DFT results

Formula & Case & Method & Remark & Adsorption energy (negative if bound) [eV] \\
\hline
MeOH adsorbed on GaN(10-10), with one OH on each top Ga and one H on each top N & adsorbed without dissociation, 1.01/nm² & HSE06-D3//r²SCAN+rVV10 & not checked against measurements & -0.72 \\